First-principles data

Crystal & Symmetry & Case & Theory & n (film, λ = 2000 nm) & Film k at 2000 nm \\
\hline
Ba2VO4 & P21/c & gap: own, wavelength: 2000, pitch: 900, height: 1000 & r²SCAN+U, with independent particles & 2.07 & 0.00 \\
Tl$_2$Re$_3$S$_6$ & C2/c, monoclinic & gap: own, wavelength: 2000, pitch: 900, height: 1000 & r²SCAN+rVV10, with independent particles & 3.41 & 0.00 \\